MgScRhZn (F-43m) was studied in MACE-MPA-0 (machine-learned potential) (remark: without LO-TO splitting), where its ω_max(Γ) equals 245 cm⁻¹.
Within r2SCAN meta-GGA, the (0 1 0) face of HfNiP (Pnma, No. 62) (d_slab = 3.7 Å) is found to have a work function Φ of 4.30 eV.
A sheet of InAlS2Se (Cmc21) (2 layers) was studied in HSE12, where its E_vac − E_VBM equals 7.44 eV.
Hg_Ga (site 1 of 2) in Ga3Al4As7 (I-4m2, No. 119) (sublattice concentration 1/6) was studied in r2SCAN+rVV10+SOC (remark: doubtful: it includes the strain energy of another functional's geometry), where its substitutional energy equals 1.74 eV.